Computed values

1. Rh7Al [Fm-3m]: PET-MAD-S 1.6 (machine-learned potential) bulk elastic modulus 237 GPa
2. cubic MgScRhPt [F-43m]: PET-MAD-S 1.6 (machine-learned potential) bulk elastic modulus 127 GPa
3. rhombohedral NaScTe2 [R-3m], on the lattice of NaLuTe2: DFT (PBEsol) bulk elastic modulus 27 GPa
4. W2NbAl5 [I4/mmm], on the lattice of Ti2NbAl5: r2SCAN meta-GGA bulk elastic modulus 152 GPa
5. orthorhombic ZrRu6Si5 [Cmmm]: PET-OMat-S (machine-learned potential) bulk elastic modulus 232 GPa
6. Zn3HgSe4 [Fmm2], Amm2 order: SevenNet-0 (machine-learned potential) bulk elastic modulus 52 GPa
7. orthorhombic YAu4Ga [Cmmm], on the lattice of YCu4Ga: DFT (PBEsol) bulk elastic modulus 428 GPa
8. orthorhombic VRh [Pmma]: r2SCAN meta-GGA bulk elastic modulus 251 GPa
9. trigonal Co3Ni5Sn4 [P3m1]: SevenNet-l3i5 (machine-learned potential) bulk elastic modulus 134 GPa
10. monoclinic SnSi5 [P2/c]: GFN1-xTB (tight binding) bulk elastic modulus 84 GPa
11. HfFePd6 [P4/mmm]: PET-OMat-S (machine-learned potential) (remark: not the ground state) bulk elastic modulus 167 GPa
12. rhombohedral TiV2C2 [R-3m]: PET-OMAD-S (machine-learned potential) bulk elastic modulus 219 GPa